First-principles data

monoclinic HfO2 (space group P21/c), interstitial Ni, charge +1, spin 1/2, about Ci symmetry, nucleus: Ni with 4 O at 1.98 to 1.99 Å and 2 Hf at 2.47 to 2.48 Å, part of the defect and with the most spin; PBEsol on HSE06 geometries (remark: transition-metal guests' couplings missed their lab check; the orbital term is left out, and may be large); axial nickel-61 hyperfine coupling constant b (convention A∥ = a + 2b): 77.3 MHz